Calculated properties

crystal & symmetry & theory & frequency of the strongest IR mode [cm^-1] & maximum IR mode intensity [km/mol] & combined IR intensity of all vibrational modes [km/mol] & highest LO frequency of the IR-active modes [cm^-1] & measured \\
\hline
Ti5La4Si4O22 & C2/m & r²SCAN+U and PBEsol+U & 355 & 5147 & 39481 & 1181 & - \\
rock-salt BaO & Fm-3m & r2SCAN meta-GGA & 103 & 1500 & 1500 & 404 & zone-centre LO phonon = 425 cm⁻¹ (cubic) \\
AlIrFeTi & F-43m & r2SCAN meta-GGA & 279 & 3368 & 4043 & 368 & - \\
BeSiAsP & Cc & r2SCAN meta-GGA & 541 & 291 & 1093 & 596 & - \\